With DD-RSH-CAM, we obtain for Be on Al's site in α-Al2O3 (R-3c) (remark: this charge state isn't settled) a nearest-neighbor Be-O distance (charge state +3) of 1.56 Å, a distance of the Be atom from the lattice site, charge +3 of 0.78 Å, a nearest-neighbor Be-O distance (charge state +1) of 1.61 Å, a distance of the Be atom from the lattice site, charge +1 of 0.53 Å, a nearest-neighbor Be-O distance (charge state 0) of 1.59 Å and a distance of the Be atom from the lattice site, charge 0 of 0.73 Å.

Calculations on Be on Zr's site in monoclinic ZrO2 (P21/c) with hybrid DFT (HSE06) (remark: this charge state isn't settled) yield a nearest-neighbor Be-O distance (charge state +2) of 1.66 Å, a distance of the Be atom from the lattice site, charge +2 of 0.86 Å, a nearest-neighbor Be-O distance (charge state +1) of 1.61 Å, a distance of the Be atom from the lattice site, charge +1 of 1.00 Å, a nearest-neighbor Be-O distance (charge state -2) of 1.54 Å and a distance of the Be atom from the lattice site, charge -2 of 1.07 Å.

Calculations on substitutional Be on the Ta site in B-Ta2O5 with DD-RSH-CAM (remark: this charge state isn't settled) yield a nearest-neighbor Be-O distance (charge state +3) of 1.58 Å, a distance of the Be atom from the lattice site, charge +3 of 1.61 Å, a nearest-neighbor Be-O distance (charge state +2) of 1.64 Å, a distance of the Be atom from the lattice site, charge +2 of 1.61 Å, a nearest-neighbor Be-O distance (charge state 0) of 1.56 Å and a distance of the Be atom from the lattice site, charge 0 of 0.96 Å.

Calculations on substitutional Be on the Cu site in Cu2O (Pn-3m) with DD-RSH-CAM (remark: this charge state isn't settled) yield a nearest-neighbor Be-O distance (charge state +1) of 1.46 Å, a distance of the Be atom from the lattice site, charge +1 of 0.12 Å, a nearest-neighbor Be-O distance (charge state 0) of 1.51 Å and a distance of the Be atom from the lattice site, charge 0 of 0.40 Å.

Calculations on substitutional Be on the Zn site in ZnInGaO4 (R3m) with DFT (r2SCAN) (remark: this charge state isn't settled) yield a nearest-neighbor Be-O distance (charge state +1) of 1.71 Å and a distance of the Be atom from the lattice site, charge +1 of 0.14 Å.

Calculations on substitutional Be on the In site in bixbyite In2O3 (Ia-3) (Wyckoff 24d, CN = 6 (O), d_avg = 2.19 Å) with hybrid DFT (HSE06) yield a nearest-neighbor Be-O distance (charge state +3) of 1.60 Å, a distance of the Be atom from the lattice site, charge +3 of 0.89 Å, a nearest-neighbor Be-O distance (charge state +2) of 1.65 Å, a distance of the Be atom from the lattice site, charge +2 of 0.70 Å, a nearest-neighbor Be-O distance (charge state +1) of 1.65 Å and a distance of the Be atom from the lattice site, charge +1 of 0.59 Å.